AsGa2In2PSb2 [#6]
functional: MS2
ΔE_mix vs. Pm In2Ga2AsSb3 and Pm In2Ga2AsP3: 36.94 meV atom⁻¹